First-principles data

PtTe2 (space group P-3m1), (0001) surface by DFT (r2SCAN) -> ΔE_O* (r2SCAN) 2.266 eV, OOH adsorption energy using the regularized-restored SCAN (r²SCAN) functional 4.46 eV, r²SCAN adsorption energy difference ΔE_O − ΔE_OOH -2.19 eV
AlFe6Ge (space group P4/mmm, No. 123), (112) facet by DFT (r2SCAN) -> ΔE_O* (r2SCAN) -0.62 eV, ΔE_C* (r2SCAN) 2.39 eV, r2SCAN adsorption energy of C relative to that of O 3.016 eV
AlB2-type scandium diboride (space group P6/mmm, No. 191), (10-11) facet by DFT (r2SCAN) -> ΔE_O* (r2SCAN) -2.82 eV
MoTa2Ti (space group F-43m, No. 216), (110) facet, slab: large by DFT (r2SCAN) -> ΔE_O* (r2SCAN) -2.924 eV
Nb2CAs MAX phase (space group P6_3/mmc, No. 194), (10-10) facet, slab: large by DFT (r2SCAN) -> ΔE_O* (r2SCAN) -0.83 eV
yttrium hexaboride (space group Pm-3m, No. 221), (111) facet by DFT (r2SCAN) -> ΔE_O* (r2SCAN) -1.469 eV
Mo6InS8 (space group R-3, No. 148), (10-11) facet by DFT (r2SCAN) -> ΔE_O* (r2SCAN) 0.26 eV, ΔE_C* (r2SCAN) 3.01 eV, r2SCAN adsorption energy of C relative to that of O 2.754 eV
Ni4Sc3Si4 (space group Immm, No. 71), (121) facet by DFT (r2SCAN) -> ΔE_O* (r2SCAN) -2.23 eV, ΔE_C* (r2SCAN) 1.81 eV, r2SCAN adsorption energy of C relative to that of O 4.04 eV